Computed values

splitting of CH3C(C)(CH3)NH2* into co-products CH3C(C)CH3* and NH2* on the (0001) face of ruthenium was studied in harmonic transition-state theory on rev-vdW-DF2 (remark: this method missed its lab check on barriers), where its log10 of the forward rate constant in s⁻¹ (200 °C) equals 4.0, its log10 of the forward rate constant in s⁻¹ (300 °C) equals 5.6, its log10 of the forward rate constant in s⁻¹ (400 °C) equals 6.8 and its log10 of the backward rate constant in s⁻¹ (300 °C, per site at unit coverages) equals 0.8.
Within harmonic transition-state theory on RPBE//rev-vdW-DF2, the reaction MoCp2Cl* → MoCp2* + Cl* on Mo(110) (remark: the barrier may be far too high, as the path may not begin at the reactant's lowest pose) is found to have a log10 of the forward rate constant in s⁻¹ (200 °C) of 11.3, a log10 of the forward rate constant in s⁻¹ (300 °C) of 11.8, a log10 of the forward rate constant in s⁻¹ (400 °C) of 12.1 and a log10 of the backward rate constant in s⁻¹ (300 °C, per site at unit coverages) of 5.3.